First-principles data

With rev-vdW-DF2, we obtain for Mo(PhEt)2 adsorbed on Mo(321) precovered with 7.8 O per nm² (1.67 nm² cell, PhEt: ethylbenzene) (remark: a pose with a barely broken bond is lower; an adsorbate's ring lies on the surface, and has nearly left its metal; an adsorbed state may be short-lived) a nearest-neighbour distance from adsorbate Mo to surface Mo of 2.71 Å, a shortest interfacial C–Mo bond, adsorbate C to surface Mo of 2.14 Å, a maximum C-C bond length within the adsorbate of 1.54 Å, a largest Mo-C bond length inside the adsorbate of 2.58 Å and an intra-adsorbate Mo–H bond length of 2.15 Å. With rev-vdW-DF2, we obtain for MoCl5 adsorbed on Si-terminated Mo3Si(110) precovered with 17.7 Mo per nm² (1.35 nm² cell) (remark: an adsorbed state may be short-lived; it may split as it lands) a nearest-neighbour distance from adsorbate Mo to surface Mo of 2.93 Å, a shortest interfacial Cl–Mo bond, adsorbate Cl to surface Mo of 2.42 Å and a largest Mo-Cl bond length inside the adsorbate of 2.60 Å. With rev-vdW-DF2, we obtain for MoO2Br2 on Si-terminated tetragonal MoSi2(112) in the presence of preadsorbed molybdenum (19.4 × 10¹⁴ atoms/cm²) (A = 1.24 nm²) (remark: the surface itself rearranges; an adsorbed state may be short-lived; it may split as it lands) a nearest-neighbour distance from adsorbate Mo to surface Mo of 2.66 Å, a shortest interfacial Br–Mo bond, adsorbate Br to surface Mo of 2.52 Å, a shortest interfacial O–Mo bond, adsorbate O to surface Mo of 2.03 Å, a largest Mo-Br bond length inside the adsorbate of 3.03 Å and a largest Mo-O bond length inside the adsorbate of 2.10 Å.